Within PBEsol, Al2Nb3Ti3C4 [P3m1, trigonal] (-2% uniaxial strain parallel to [11-20]) is found to have a density of states within about 0.4 eV of the Fermi level of 0.316 states/eV per atom, an energy relative to the unstrained cell of 5.260 meV/atom and a uniaxial stress, positive in tension of -6.637 GPa. AuY2O4 [I4/mmm, tetragonal] was studied in PBEsol, where its formation energy equals -2.51 eV per atom.